Simulation summary

Pb8S2Se3Te3 [Pmm2], +2% uniaxial strain along [001], other dimensions held | DFT-PBE (remark: doubtful) | hole mass (harmonic mean over directions) 0.352 m_e
SnSi4 [Cm], +0.5% biaxial strain in the (010) plane | GLLB-SC | hole mass (harmonic mean over directions) 0.204 m_e